First-principles data

- Fe7Pt6 (R-3m), (0001) surface: DFT-r2SCAN (remark: on the Pt side of (0001), with the saddle 0.54 eV below the gas) energy barrier for dissociating gaseous H2S on the surface (r²SCAN) 0.00 eV
- Pd5InAs (P4/mmm), (1 1 2) facet: DFT-r2SCAN (remark: on (112), with the saddle 0.71 eV below the gas) energy barrier for dissociating gaseous H2S on the surface (r²SCAN) 0.00 eV
- MnNi4Zn3 (R-3m), (01-18) facet: DFT-r2SCAN (remark: on (01−18), with the saddle 0.49 eV below the gas) energy barrier for dissociating gaseous H2S on the surface (r²SCAN) 0.00 eV
- PrPd2Al (Pnma), (101) surface: DFT-r2SCAN (remark: on (101), with the saddle 0.68 eV below the gas) energy barrier for dissociating gaseous H2S on the surface (r²SCAN) 0.00 eV
- FeNi4Zn3 (P4/mmm), (0 0 1) facet: the study of a molecule's splitting in DFT (r2SCAN, on a path from the gas that only a learned potential relaxed) (remark: on the Ni side of (001)) energy barrier for dissociating gaseous H2S on the surface (r²SCAN) 0.00 eV
- GdNiZn (P-62m), (11-21) facet: the study of a molecule's splitting in DFT (r2SCAN, on a path from the gas that only a learned potential relaxed) (remark: on the GdNi side of (11−21)) energy barrier for dissociating gaseous H2S on the surface (r²SCAN) 0.00 eV
- LuNiGe2 (Immm), (1 0 5) facet: DFT-r2SCAN (remark: on (105), with the saddle 0.52 eV below the gas) energy barrier for dissociating gaseous H2S on the surface (r²SCAN) 0.00 eV
- Zr10Ir3Pt3 (P-62m), (0001) facet: DFT-r2SCAN (remark: on the ZrPt side of (0001), with the saddle 0.73 eV below the gas) energy barrier for dissociating gaseous H2S on the surface (r²SCAN) 0.00 eV
- SrNi3Ge2 (P63/mmc), (0001) facet: DFT-r2SCAN (remark: on (0001), with the saddle 0.68 eV below the gas) energy barrier for dissociating gaseous H2S on the surface (r²SCAN) 0.00 eV
- A15 V3Pd (Pm-3n), (1 0 0) facet: the study of a molecule's splitting in DFT (r2SCAN, on a path from the gas that only a learned potential relaxed) (remark: on the V2Pd side of (100)) energy barrier for dissociating gaseous H2S on the surface (r²SCAN) 0.00 eV
- orthorhombic platinum silicide (Pnma), (0 1 1) facet: DFT-r2SCAN (remark: on (011), with the saddle 0.36 eV below the gas) energy barrier for dissociating gaseous H2S on the surface (r²SCAN) 0.00 eV
- Ni4GeSi3 (P21/m), (0 1 2) facet: DFT-r2SCAN (remark: on (012), with the saddle 0.32 eV below the gas) energy barrier for dissociating gaseous H2S on the surface (r²SCAN) 0.00 eV